DFT results

| compound | case | method | remark | theoretical Eg(Γ) before the molecule arrives [eV] | theoretical supercell band gap at Γ with the unreacted molecule nearby [eV] | theoretical supercell bandgap at the Γ point in the transition state [eV] | theoretical cell bandgap at the Γ point after the reaction [eV] |
|---|---|---|---|---|---|---|---|
| hydrogenated silicon nitride glass (SiN:H, H atomic fraction 20%) represented by Si44N62H26 | reaction Si-N + H2 → Si-H + H-N of one molecule with one Si-N bond, one scissile bond of 1.88 Å selected for a low-lying transition state, with 4 N around the target Si and 3 Si around the leaving N, whose other bonds are at 119° and 129° to it | PBE0-D3(BJ) on r²SCAN+rVV10 geometries | the glass is a bond-switching model | 5.76 | 5.75 | 5.43 | 5.86 |